Simulation summary

Calculations on the (103) surface of Mg2PdF6 (space group P42/mnm) with r2SCAN yield a surface energy of 0.82 J/m2.
Measurements on CoSi (P213) find a formation enthalpy of -100 kJ/mol (298 K). Calculations on CoSi (space group Cmcm, orthorhombic) with r2SCAN yield an energy of formation of -0.18 eV/atom.
With r2SCAN, we obtain for the (10-11) Mg2Ti3Ta4N9 surface (space group R-3m, rhombohedral) a surface energy of 2.22 J/m2.
Calculations on the (11-2) surface of Be8(SeO5)(SeO4)7 (space group P1) with r2SCAN yield a surface energy of 0.51 J/m2.
With r²SCAN+rVV10, we obtain for the (211) Cs2ZnSe2 surface (space group I4/mmm, tetragonal) (remark: perhaps lowered by a distortion) a surface energy of 0.20 J/m2.
Calculations on La2Rh3Al (space group R-3m, rhombohedral) with r2SCAN yield a volume of 19.2 Å³/atom.
With G0W0@r²SCAN, we obtain for RbClO4 (space group P-3m1, trigonal) a theoretical band gap by G0W0 of 10.07 eV.
Calculations on CaTh2Ge2 (space group P4/mbm, tetragonal) with the learned potential PET-MAD, at its own relaxed structure and not DFT's yield a volume in a learned potential, at its own relaxed structure of 27.17 Å³ per atom, a formation energy in a learned potential, at its own relaxed structures of -0.714 eV per atom and an energy above rivals in a learned potential, at its own relaxed structures of 92 meV per atom.